formula  space group  case  method  remark  result
diamond cubic Si  Fd-3m  interstitial N, net spin 0 μB at charge +1 and 1 μB at charge 0  DFT-HSE06  such values missed their lab check  FWHM at 0 K of the luminescence from electron capture by a centre of charge +1 0.03 eV; FWHM at 0 K of the luminescence from hole capture by a centre of charge 0 0.13 eV
surface reaction Al(CH3)Cl2* → Al(CH3)Cl* + Cl* on the Al-terminated γ-TiAl(110) surface  -  -  RPBE//rev-vdW-DF2  this method puts whole depositions too far uphill  reaction energy E_rxn, non-interacting separate adsorbates 0.15 eV